| crystal | case | functional | remark | result |
|---|---|---|---|---|
| V_O in amorphous In-Ga-Zn-O (In:Ga:Zn = 2:1:1 at. ratio) | 171-atom cell, configuration 3 | HISS + transition-state theory with r²SCAN prefactors | a learned potential made the glass; not checked against measurements | common logarithm of the pre-exponential diffusion constant D₀ in cm² s⁻¹, charge state +2, 100 to 400 °C 0.3 |
| a-InGaZnO4:H_i | 168-atom cell, configuration 6 | HISS + transition-state theory with r²SCAN prefactors | a learned potential made the glass; the activation energy is too high, to judge by measurements | common logarithm of the pre-exponential diffusion constant D₀ in cm² s⁻¹, charge state +1, 100 to 400 °C -1.3 |